Calculated properties

Task: estimate the PBEsol ΔSCF on r2SCAN+rVV10 geometries result for a surface Ru atom (bonded to 3 H and 9 Ru, and to C of the adsorbate; level with the adsorbate-free surface's top heavy atom) beside intact adsorbed 3-hexyne on Ru(0001), with a full layer of H in fcc hollows (coverage 0.99 per nm²) (remark: its lab check passed, but had no case like this; at best metastable, as a reacted form is lower; a bond of the surface opens).
Answer: Fermi-referenced Ru 3d5/2 XPS binding energy calibrated to a single measured peak 279.87 eV and XPS chemical shift of Ru 3d5/2 from the substrate component -0.12 eV

Task: estimate the r2SCAN ΔSCF on r2SCAN+rVV10 geometries result for a surface Ru atom (bonded to H, 6 Al and 4 Ru, and to Si of the adsorbate; 0.1 Å above the adsorbate-free surface's top heavy atom; one of 2 alike) beside reacted SiH3(NEt2) (split into C4H11NSi (on Al and Ru) and 2 × H (on Ru)) on RuAl(110) (clean surface) (surface coverage 1.00 nm⁻²) (remark: its lab check passed, but had no case like this; its calibration, in a metal, may not carry over; other products may be lower).
Answer: Fermi-referenced Ru 3d5/2 XPS binding energy calibrated to a single measured peak 278.95 eV

Q: What does RPBE ΔSCF on r2SCAN+rVV10 geometries give for a Ru atom (in C5H5Ru; bonded to 5 C, and to 4 Cu of the surface) of the adsorbed product of the step RuCp2 → Ru(C5H5)* + C5H5* on pristine copper (111) substrate (surface coverage 1.14 nm⁻²) (remark: its lab check passed, but had no case like this; its calibration, in a metal, may not carry over; the product may have lower forms; less sure for a transition metal in a compound)?
A: The Fermi-referenced Ru 3d5/2 XPS binding energy calibrated to a single measured peak is 279.36 eV.